According to PBEsol+SOC, cesium erbium telluride (CsErTe₂) (R-3m) (remark: not the ground state; doubtful: the cells may be in different spin or electronic states, so their differences needn't come from the stated change) has a density of states N(E) averaged over approximately EF ± 0.2 eV of 1.918 states/eV per atom and a maximum absolute local orbital moment of 3.194 Bohr magnetons.

At the r²SCAN level, Nb₃MoRu₂ intermetallic (Cmmm) ((001) in-plane biaxial strain of +0.75%) (remark: without LO-TO splitting) shows a highest phonon wavenumber at q = 0 (without LO–TO splitting) of 244 1/cm.

According to HSE, Mg2Pd3Sb (P-3m1) (-1.2% biaxial strain in the (0001) plane) has a computed energy band gap of 0.0 eV.

According to GGA-PBEsol, Au₂HgSiSSe₃ (Cm) (remark: doubtful: it relaxed to a cell whose proportions differ from the given one's by over 8%; without LO-TO splitting) has a highest phonon wavenumber at q = 0 (without LO–TO splitting) of 488 1/cm.

According to GGA-PBEsol, CuGaC4P4 (P-43m) has a V/N of 29 A^3/atom.

At the TASK level, MgTl2Cl4 (C2/m) shows a computed energy band gap of 5.0 eV.

At the M06-HF level, lanthanum yttrium molybdenum nitride (LaYMo₂N₆) (Pm) (-1.2% uniaxial strain parallel to [001]) shows a computed direct gap Eg,dir of 7.976 eV.

According to r²SCAN, Ta₆GeSi₂ (P-62m) has a density of states N(E) averaged over approximately EF ± 0.2 eV of 0.825 states/eV per atom.

At the GGA-PBEsol level, MgZn₂SeTe₂ (I-4m2) shows a frequency of the highest optical mode at Γ in the computed cell of 297.9 1/cm.

According to GGA-PBEsol, Hf₂OSe (P6₃/mmc) has a formation energy per atom of -1.6 eV/atom.

According to HSE, La3ScS6 (P3m1) has a V/N of 25 A^3/atom.

At the HSE level, La₂RuLi₃ intermetallic (R-3m) (in the unit cell of La₂RuZn₃) shows a computed energy band gap of 0.0 eV.

At the GGA-PBEsol level, InB₃Sb₂As₂ (Amm2) (remark: without LO-TO splitting) shows a highest phonon wavenumber at q = 0 (without LO–TO splitting) of 593 1/cm.

At the HSE level, HgZn3SeTe3 (Pmm2) shows a longest Te–neighbour distance in the first coordination sphere of 2.802 Å.

At the N12 level, indium nickel fluoride (InNiF₆) (R-3) (+1.5% uniaxial strain parallel to [0001]) shows a magnetic moment of 0.1 μB/atom.

According to N12, Ba₂CdB₂O₆ (C2/m) (+3% strain along the [010] axis, no transverse cell relaxation) has a computed direct gap Eg,dir of 3.389 eV.